* tetragonal TiSiO₄ (space group P-42₁m), (1 0 0) surface plane, 6.6 Å film: HSE average nearest-neighbour interatomic distance 1.755 Å, slab thickness between the outermost nuclei 6.197 Å, minimum nearest-neighbour distance 1.700 Å
* FeCo3 (space group I4/mmm), (100) surface, 5.2 Å film: GGA-PBEsol average nearest-neighbour interatomic distance 2.432 Å, slab thickness between the outermost nuclei 3.468 Å, minimum nearest-neighbour distance 2.421 Å
* rhombohedral silver chromium bromide Ag₂CrBr₆ (space group R-3), sheet, 1 layer: r2SCAN+rVV10 average nearest-neighbour interatomic distance 2.575 Å, thickness between the outermost atoms 3.001 Å, cell parameter a 6.712 Å
* PdCuZnAl (space group P4mm), (110) surface, 8.6 Å film: r²SCAN average nearest-neighbour interatomic distance 2.521 Å, slab thickness between the outermost nuclei 6.502 Å, minimum nearest-neighbour distance 2.481 Å
* hexagonal intermetallic Sc₃RuGa₂Al₃ (space group P-62m), (10-10) surface plane, 11.4 Å film: r²SCAN average nearest-neighbour interatomic distance 2.628 Å, slab thickness between the outermost nuclei 10.24 Å, minimum nearest-neighbour distance 2.519 Å
* tetragonal intermetallic U₂Pt₂In (space group P4₂/mnm), (1 0 0) surface plane, 14.8 Å film: GGA-PBEsol average nearest-neighbour interatomic distance 2.721 Å, slab thickness between the outermost nuclei 13.61 Å, minimum nearest-neighbour distance 2.505 Å
* tetragonal Tl₂CdGeS₄ (space group I-42m), (1 0 0) surface plane, 11.5 Å film: HSE average nearest-neighbour interatomic distance 2.509 Å, slab thickness between the outermost nuclei 10.20 Å, minimum nearest-neighbour distance 2.211 Å
* orthorhombic yttrium boride YB (space group Cmcm), (1 0 0) surface plane, 7.0 Å film: r²SCAN average nearest-neighbour interatomic distance 2.103 Å, slab thickness between the outermost nuclei 5.216 Å, minimum nearest-neighbour distance 1.632 Å
* tetragonal intermetallic Ti₄Nb₄Zn (space group I4/mmm), (1 0 0) surface plane, 9.4 Å film: r²SCAN average nearest-neighbour interatomic distance 2.738 Å, slab thickness between the outermost nuclei 7.665 Å, minimum nearest-neighbour distance 2.704 Å
* tetragonal intermetallic TaPt (space group P4/mmm), (1 1 0) surface plane, 9.9 Å film: r²SCAN average nearest-neighbour interatomic distance 2.767 Å, slab thickness between the outermost nuclei 7.986 Å, minimum nearest-neighbour distance 2.745 Å
* monoclinic intermetallic Hf₂RuAu₆ (space group C2/m), (1 0 0) surface plane, 12.0 Å film: r²SCAN average nearest-neighbour interatomic distance 2.772 Å, slab thickness between the outermost nuclei 11.20 Å, minimum nearest-neighbour distance 2.664 Å
* hexagonal intermetallic CrIr (space group P-6m2), (11-20) surface plane, 12.0 Å film: r²SCAN (remark: doubtful: the cells may be in different spin or electronic states, so their differences needn't come from the stated change) average nearest-neighbour interatomic distance 2.483 Å, slab thickness between the outermost nuclei 10.56 Å, minimum nearest-neighbour distance 2.328 Å
* PdPtSb2 (space group P-3m1), (10-10) surface, 10.7 Å film: r²SCAN average nearest-neighbour interatomic distance 2.695 Å, slab thickness between the outermost nuclei 9.180 Å, minimum nearest-neighbour distance 2.675 Å
* orthorhombic zirconium titanium nitride Zr₂TiN (space group Immm), (0 1 0) surface plane, 4.1 Å film: r²SCAN average nearest-neighbour interatomic distance 2.179 Å, slab thickness between the outermost nuclei 2.510 Å, minimum nearest-neighbour distance 2.098 Å
* trigonal intermetallic Mg₂Sc₃Pd₄ (space group P-3m1), (0001) surface plane, 8.7 Å film: r²SCAN average nearest-neighbour interatomic distance 2.701 Å, slab thickness between the outermost nuclei 7.197 Å, minimum nearest-neighbour distance 2.640 Å
* monoclinic RuNiGeSi (space group P2₁), (1 0 0) surface plane, 9.3 Å film: r²SCAN average nearest-neighbour interatomic distance 2.348 Å, slab thickness between the outermost nuclei 8.461 Å, minimum nearest-neighbour distance 2.281 Å